Compound & Theory & Remark & Defect formation energy at the boundary minus that of the same defect in bulk TaN [eV] \\
\hline
interstitial Cu atom diffusing along the (0001) twin boundary of WC-prototype TaN & RPBE & not checked against measurements & -0.05 \\